trigonal Cu₂PbSrO₂Se₂ (space group P3m1), in the unit cell of SrPbCu₂O₂S₂ | HSEsol+SOC | calculated band gap: 0.00 eV
monoclinic FeReMn₂B₄ (space group Pm) | hybrid DFT (HSE06) | calculated band gap: 0.00 eV
tetragonal In₂MgGeN₄ (space group I4̄2m) | DD-PBE0 | calculated band gap: 1.83 eV
triclinic ordered SnS₁.₅Se₀.₅ (space group P1̄) | HSE06+D3(BJ) | calculated band gap: 1.44 eV
PdCuGa2 (space group P4/mmm) | hybrid DFT (HSE06) | calculated band gap: 0.00 eV
monoclinic ordered Si₀.₅Ge₀.₂₅Sn₀.₂₅ (space group Cm), uniaxial ε_[010] = -1.5%, ε_⊥ = 0 | HSE12s | calculated band gap: 0.37 eV
rhombohedral AlIn₄As₃Sb₂ (space group R3m), (0001) in-plane biaxial strain of -0.75% | hybrid DFT (HSE06) | calculated band gap: 0.00 eV
Li2SrSiS4 (space group I-42m) | HISS | calculated band gap: 4.24 eV [expt.: band gap = 3.94 eV (tetragonal)]
Ca2CdSe2F2 (space group P-4m2) | DFT (PBEsol) | calculated band gap: 1.96 eV
trigonal W₂GaAlY₂O₁₂ (space group P3̄) | DD-r2SCANH | calculated band gap: 5.65 eV
L12-ordered PtFe₃, (110) in-plane biaxial strain of +2.4% | r2SCAN+rVV10 | calculated band gap: 0.00 eV
cubic Cu₅Y (space group F4̄3m) | rSCAN | calculated band gap: 0.00 eV
hexagonal CdZr₄SiC₂ (space group P6̄m2), in the unit cell of Zr₄InSiC₂ | SCAN+rVV10 | calculated band gap: 0.00 eV
tetragonal ZnMg₅Se (space group P4/mmm) | HSEsol | calculated band gap: 0.00 eV
cubic Y₃MgC (space group Pm3̄m), uniaxial [110] strain of +3% | HISS+SOC | calculated band gap: 0.00 eV
B2 CoFe (space group Pm-3m), -1.2% biaxial strain in the (110) plane | HISS | calculated band gap: 0.00 eV [expt.: unstrained CoFe (phase not stated): band gap = 0 eV (metallic, no gap)]